DFT results

2H graphite (C), neutral C self-interstitial (C_i), relative to the pure elements, supercell of 36 atoms | PET-OMat-S (machine-learned potential) (remark: doubtful: it includes the strain energy of another functional's geometry) | defect formation energy 6.43 eV